Calculated properties

N at the S position (N_S) in IrSiS (P2₁/c) was studied in r2SCAN with HSE06 band edges, where its unpaired electron count at charge 0 equals 1 and its unpaired electron count at charge -1 equals 0.00. Within r2SCAN with HSE06 band edges, Al at the Si position (Al_Si) in sillenite Bi₁₂SiO₂₀ is found to have an unpaired electron count at charge +1 of 0.00, an unpaired electron count at charge 0 of 1 and an unpaired electron count at charge -1 of 0.00. Interstitial Se in BiCuPdSe3 (P212121) was studied in r2SCAN with HSE06 band edges, where its unpaired electron count at charge +1 equals 1 and its unpaired electron count at charge 0 equals 0.00. Within r2SCAN with HSE06 band edges, a Ge vacancy (V_Ge) in tetragonal garnet CaGeO₃ (4b position, fractional coordinates 0, 0.25, 0.62) is found to have an unpaired electron count at charge -3 of 1 and an unpaired electron count at charge -4 of 0.00. Zn at the Cu position (Zn_Cu) in CuMgVO₄ (Cmcm) was studied in r2SCAN with HSE06 band edges (remark: further charges may be stable), where its unpaired electron count at charge +1 equals 0.00 and its unpaired electron count at charge 0 equals 1. A Cr interstitial (Crᵢ) in ZrO₂ (P4₂/nmc) was studied in r2SCAN with HSE06 band edges (remark: further charges may be stable), where its unpaired electron count at charge +6 equals 0.00, its unpaired electron count at charge +5 equals 3, its unpaired electron count at charge +4 equals 2, its unpaired electron count at charge +3 equals 3, its unpaired electron count at charge +1 equals 1 and its unpaired electron count at charge 0 equals 0.00. Al at the Mg position (Al_Mg) in NiAs-type MgTe was studied in r2SCAN+rVV10 with HSE06 band edges (remark: further charges may be stable), where its unpaired electron count at charge +1 equals 0.00 and its unpaired electron count at charge 0 equals 1. Within r2SCAN with HSE06 band edges, an O vacancy (V_O) in Y₃ScO₆ (Cmc2₁) (8b position, fractional coordinates 0.16, 0.01, 0.27) is found to have an unpaired electron count at charge +2 of 0.00, an unpaired electron count at charge +1 of 1, an unpaired electron count at charge 0 of 0.00, an unpaired electron count at charge -1 of 1 and an unpaired electron count at charge -2 of 0.00. Fe at the Si position (Fe_Si) in SiSeS (P2₁/c) was studied in r2SCAN+rVV10 with HSE06 band edges, where its unpaired electron count at charge +1 equals 3, its unpaired electron count at charge 0 equals 4, its unpaired electron count at charge -1 equals 5 and its unpaired electron count at charge -2 equals 4. Within r2SCAN+rVV10 with HSE06 band edges, O vacancy in PtOF2 (Pca21) (remark: further charges may be stable) is found to have an unpaired electron count at charge 0 of 0.00 and an unpaired electron count at charge -1 of 1. A Sc vacancy (V_Sc) in Au₃ScO₆ (P1̄) was studied in r2SCAN with HSE06 band edges (remark: further charges may be stable), where its unpaired electron count at charge -1 equals 2, its unpaired electron count at charge -2 equals 1 and its unpaired electron count at charge -3 equals 0.00. Within r2SCAN+rVV10 with HSE06 band edges, interstitial Mg in Ca5MgTe6 (C2/m) (remark: further charges may be stable) is found to have an unpaired electron count at charge +2 of 0.00, an unpaired electron count at charge +1 of 1 and an unpaired electron count at charge 0 of 0.00. Li at the Sr position (Li_Sr) in Sr₂Hf₃O₈ (C2/m) was studied in r2SCAN with HSE06 band edges, where its unpaired electron count at charge +1 equals 0.00, its unpaired electron count at charge 0 equals 1 and its unpaired electron count at charge -1 equals 0.00. Within r2SCAN with HSE06 band edges, Cl on O's site in Mg2Ti3O8 (P63mc) (site 6c at 0.16 0.84 0.27) (remark: further charges may be stable) is found to have an unpaired electron count at charge +1 of 0.00 and an unpaired electron count at charge 0 of 1. Within r2SCAN with HSE06 band edges, Sb at the Ge position (Sb_Ge) in α-Ge₃N₄ (Wyckoff 6c, x = 0.08, y = 0.51, z = 0) is found to have an unpaired electron count at charge +1 of 0.00, an unpaired electron count at charge 0 of 1 and an unpaired electron count at charge -1 of 0.00. Eu at the Ag position (Eu_Ag) in Ag₂MgSiTe₄ (I4̄2m) was studied in r2SCAN+rVV10 with HSE06 band edges (remark: further charges may be stable), where its unpaired electron count at charge +1 equals 7 and its unpaired electron count at charge 0 equals 8.